Compound; System; Theory; Remark; Result
neutral hydrolysis of the Nb–N bond of NbO(OH)2-NHNbO(OH)2 (a model cluster for the oxidized niobium nitride surface) in water; 3 extra explicit H2O, pure water, hydrolysis reaction; r2SCAN-D4/SMD//B3LYP-D4; "this method missed its lab check; the metal has fewer neighbors than in many solids, so may react far more easily than its film; the metal may hold too few waters; ωB97M-V's barriers on metals are below measured ones; forms with a further bridge, which can be much lower, were left out"; "activation free energy at 25 °C (largest rise from the reactants or any earlier minimum) 28.6 kJ mol⁻¹; log₁₀(k_TST/s⁻¹) per bond (pure H₂O, 25 °C) 7.8"
aqueous cleavage of the Si-Si bond of SiH(OSiH3)2-SiH3 (a cluster model of silicon's native oxide) by HF2⁻ with NH4⁺; associative mechanism, 3 additional explicit waters, preformed etchant complex at 1 mol/L; ωB97M-V/C-PCM//B3LYP-D4; "this method missed its lab check; B3LYP-D4 and ωB97M-V disagree, so the saddle may be misplaced"; "activation free energy at 25 °C (largest rise from the reactants or any earlier minimum) 81.0 kJ mol⁻¹; log10 of the Eyring rate constant per bond (s⁻¹) at 25 °C and 1 M preassociated etchant -1.4"
cluster-model (Si10, H-capped, (100)-like) edge SiH2-Si bond under oxidation by peracetic acid (PAA) with HF in aqueous solution; stepwise oxidation mechanism, with 3 additional explicit waters, etchant as a preformed complex at 1 M; LC-ωPBE-D3(BJ)/SMD//B3LYP-D4; this method missed its lab check; "activation free energy at 25 °C (largest rise from the reactants or any earlier minimum) 142.2 kJ mol⁻¹; log10 of the Eyring rate constant per bond (s⁻¹) at 25 °C and 1 M preassociated etchant -12.1"
GeH3-SiH3 + OH⁻ + N(CH3)4⁺ reaction (aqueous, Ge-Si cleavage, SiGe cluster model); with 3 extra waters treated explicitly, 1 mol L⁻¹ preassembled etchant, direct pathway involving no adduct; LC-ωPBE-D3(BJ)/SMD//B3LYP-D4; "this method missed its lab check; ωB97M-V's barriers for Ge and SiGe are far above those from measured etch rates"; "activation free energy at 25 °C (largest rise from the reactants or any earlier minimum) 116.9 kJ mol⁻¹; log10 of the Eyring rate constant per bond (s⁻¹) at 25 °C and 1 M preassociated etchant -7.7"